Calculated properties

According to B2GP-PLYP-D3(BJ)//ωB97X-D3(BJ), the gas-phase ion-pair formation e⁻ + Se(CF3)Cl → SeCl⁻ + CF3⁺ + e⁻ (remark: not checked against measurements) has a thermochemical onset at 0 K of 9.11 eV. At the CCSD(T)//ωB97X-D3(BJ) level, the gas-phase ion-pair formation e⁻ + SiPh → Si⁺ + Ph⁻ + e⁻ (remark: not checked against measurements) shows a thermochemical onset at 0 K of 10.53 eV. According to CCSD(T)//ωB97X-D3(BJ), the gas-phase ion-pair formation e⁻ + Sb(vinyl)3 → Sb(vinyl)2⁺ + C2H3⁻ + e⁻ (remark: not checked against measurements) has a thermochemical onset at 0 K of 9.28 eV. At the B2GP-PLYP-D3(BJ)//ωB97X-D3(BJ) level, the polar dissociation of an isolated SiF2ClI molecule to SiF2I⁺ and Cl⁻ by electron impact (remark: not checked against measurements) shows a thermochemical onset at 0 K of 9.27 eV. At the ωB97M-V//ωB97X-D3(BJ) level, the gas-phase dissociative ionization e⁻ + TiCpCl3 → TiCl3 + Cp⁺ + 2 e⁻ (remark: not checked against measurements) shows a thermochemical onset at 0 K of 11.27 eV. At the r2SCAN-D4//ωB97X-D3(BJ) level, e + ZrOF2 → F + ZrOF+ + 2e (dissociative ionization, gas phase) (remark: not checked against measurements) shows a thermochemical onset at 0 K of 13.65 eV. According to B2GP-PLYP-D3(BJ)//ωB97X-D3(BJ), neutral loss of CF3 on electron ionization of gaseous Te(CF3)Cl (products: TeCl⁺ + CF3 + 2 e⁻) (remark: not checked against measurements) has a thermochemical onset at 0 K of 10.80 eV. At the PBE0-D3(BJ)//ωB97X-D3(BJ) level, the gas-phase dissociative ionization e⁻ + SeOCl → SeCl⁺ + O + 2 e⁻ (remark: not checked against measurements) shows a thermochemical onset at 0 K of 13.22 eV.